First-principles data

Calculations on radium cadmium arsenide (RaCd₂As₂) (I4/mmm, No. 139) with HSE06 with spin-orbit coupling yield a calculated VBM–CBM gap of 0.55 eV.
With hybrid DFT (HSE06), we obtain for Ba2SrWO6 (P21) a calculated VBM–CBM gap of 4.30 eV.
Calculations on SmTe (Fm-3m) with DFT (PBE) (remark: 4f levels left out) yield a calculated VBM–CBM gap of 0.00 eV. Experiment gives SmTe (Fm-3m) a band gap of 0.63 eV (cubic, 4f-5d transition).
Calculations on cesium palladium iodide (Cs₂PdI₆) (Fm-3m, No. 225) with hybrid DFT (HSE06) yield a calculated VBM–CBM gap of 0.53 eV.
Calculations on Na₄P₂S₇ (C2, No. 5) with r2SCAN+rVV10 yield a calculated VBM–CBM gap of 3.05 eV.
With DFT (PBE), we obtain for calcium ruthenium arsenide (CaRu₂As₂) (I4/mmm, No. 139) a calculated VBM–CBM gap of 0.00 eV.
Calculations on the Ta-Co compound TaCo₃ (I4/mmm, No. 139) with DFT (r2SCAN) yield a calculated VBM–CBM gap of 0.00 eV.
With r2SCAN+rVV10, we obtain for cesium silver tantalum selenide (Cs₂AgTaSe₄) (Imm2, No. 44) a calculated VBM–CBM gap of 2.33 eV.
Calculations on potassium europium indium sulfide (KEu₂InS₄) (I-42m, No. 121) with r2SCAN+rVV10 yield a calculated VBM–CBM gap of 0.17 eV.
With DFT (r2SCAN), we obtain for LaSBr (P21/c) a calculated VBM–CBM gap of 3.10 eV.
With hybrid DFT (HSE06), we obtain for TaSeBr (P-1) a calculated VBM–CBM gap of 0.54 eV.
Calculations on sodium silver bromide (NaAgBr₂) (P4/mmm, No. 123) with hybrid DFT (HSE06) yield a calculated VBM–CBM gap of 2.37 eV.
With DFT (r2SCAN), we obtain for K2MnF4 (I4/mmm) a calculated VBM–CBM gap of 3.05 eV.
Calculations on Sr₃SbBr₃ (R-3c, No. 167) with HSEsol yield a calculated VBM–CBM gap of 0.85 eV.
Calculations on 1T-Li₂MnO₂ with hybrid DFT (HSE06) yield a calculated VBM–CBM gap of 4.38 eV.
Calculations on manganese ruthenium iridium antimonide (MnRuIrSb) (F-43m, No. 216) with DFT (r2SCAN) yield a calculated VBM–CBM gap of 0.00 eV.
With DFT (r2SCAN), we obtain for Na4ReO4N (I4) a calculated VBM–CBM gap of 2.97 eV.
With hybrid DFT (HSE06), we obtain for LiYS2 (R-3m) a calculated VBM–CBM gap of 2.89 eV.
Calculations on potassium bismuth scandium telluride (K₂BiScTe₄) (P2/c, No. 13) with hybrid DFT (HSE06) yield a calculated VBM–CBM gap of 2.35 eV.
With hybrid DFT (HSE06), we obtain for sodium indium bromide (Na₃InBr₆) (P-31c, No. 163) a calculated VBM–CBM gap of 4.12 eV.
With r2SCAN+U, we obtain for BaYCo4O7 (Cm) a calculated VBM–CBM gap of 0.81 eV.
With DFT (r2SCAN), we obtain for SiPN3 (Cm) a calculated VBM–CBM gap of 4.37 eV.
With DFT (r2SCAN), we obtain for RhIr3B4 (P63/mmc) a calculated VBM–CBM gap of 0.00 eV.
With hybrid DFT (HSE06), we obtain for zinc chromium fluoride (ZnCrF₅) (C2/c, No. 15) a calculated VBM–CBM gap of 5.31 eV.